{"compound": "NaBi3O4Br2", "space_group": "Amm2", "method": "HISS", "calculated lowest direct bandgap [eV]": 4.296}
{"compound": "Hg2MgS3 (010) surface", "space_group": "Imm2", "system": "18.4 Å film", "method": "DFT (LDA)", "calculated lowest direct bandgap [eV]": 0.861}
{"compound": "NaK2SbO4 (100) surface", "space_group": "I-4", "system": "12.2 Å film", "method": "DFT-r2SCAN", "calculated lowest direct bandgap [eV]": 3.159}
{"compound": "Ag4SbSe4 (110) surface", "space_group": "C2/m", "system": "7.4 Å film", "method": "DFT (LDA)", "remark": "doubtful: the gap is so narrow that the bands may be crossed or inverted", "calculated lowest direct bandgap [eV]": 0.152}
{"compound": "Ruddlesden-Popper TiSr2O4 (100) surface", "space_group": "I4/mmm", "system": "5.8 Å film", "method": "DFT-PBEsol", "calculated lowest direct bandgap [eV]": 2.242}
{"compound": "Cd3O2Cl2", "space_group": "P21/c", "system": "(001) surface, 11.9 Å film", "method": "DFT-HSE06", "calculated lowest direct bandgap [eV]": 2.926}
{"compound": "Zn5S3Se2", "space_group": "Imm2", "system": "(010) surface, 9.7 Å film", "method": "sX-LDA", "calculated lowest direct bandgap [eV]": 2.828}
{"compound": "MoWTe4", "space_group": "Cmm2", "system": "2D slab, 3 layers", "method": "DFT-HSE06", "calculated lowest direct bandgap [eV]": 1.453, "directional harmonic mean hole mass ⟨1/m_h*⟩⁻¹ [mₑ]": 0.466}
{"compound": "SnGeS2Se2", "space_group": "P21/m", "system": "2D slab, 1 layer", "method": "HISS", "calculated lowest direct bandgap [eV]": 1.419, "directional harmonic mean hole mass ⟨1/m_h*⟩⁻¹ [mₑ]": 0.588}
{"compound": "GeSi2 (110) surface", "space_group": "I41/amd", "system": "8.3 Å film, hydrogen-capped", "method": "HISS", "calculated lowest direct bandgap [eV]": 2.395}
{"compound": "ZnBeTe2 (010) surface", "space_group": "Cm", "system": "10.3 Å film", "method": "HISS", "calculated lowest direct bandgap [eV]": 3.298}
{"compound": "CuMgP (10-10) surface", "space_group": "P63mc", "system": "10.2 Å film", "method": "sX-LDA", "calculated lowest direct bandgap [eV]": 0.508}